| formula | space group | system | theory | remark | result |
|---|---|---|---|---|---|
| triclinic C14H4S12 | No. 2 | 2 GPa | r2SCAN+D3(BJ) | - | lowest ω_opt(Γ) (< 0 if imaginary) 58.08 cm-1 |
| tetragonal Hf5Au3 | No. 123 | +3% shear, axes [110] and [001] | DFT-PBEsol | - | theoretical energy band gap 0.00 eV |
| cubic In2MnZnF6 | No. 225 | uniaxial [110] strain of -3% | DFT-HSE06 | - | maximum local spin moment 4.437 Bohr magnetons |
| monoclinic Fe2Co2Ni5 | No. 12 | - | MACE-MPA-0 (machine-learned potential) | without LO-TO splitting | highest optical phonon frequency at Γ 244 cm-1 |
| monoclinic C6H14Cl4CoSb2 | No. 14 | - | r2SCAN+rVV10 | - | V/N 12.7 Å^3/atom |
| HfSnS2Se2 | P-3m1 | - | HSE06+D3 | - | V/N 24.6 Å^3/atom |
| C10H6Al2F4N4 | C2/m | - | HISS | - | theoretical energy band gap 5.30 eV |
| orthorhombic YScZr6Cu4 | No. 25 | - | DFT-PBEsol | doubtful: it relaxed to a cell whose proportions differ from the given one's by over 8% | DOS within ~0.4 eV of E_F 0.890 states/eV per atom; ΔE relative to the I4mm configuration -1.035 meV/atom |